Simulation summary

cubic Li3Ga (Fm-3m, cubic), at 3 gigapascals; HSE06; density of states within about 0.2 eV of the Fermi level: 0.320 states/eV per atom; mean Fermi velocity: 9.813 10⁵ m/s
cubic VZn7 (Fm-3m, cubic); optPBE-vdW; density of states within about 0.2 eV of the Fermi level: 0.412 states/eV per atom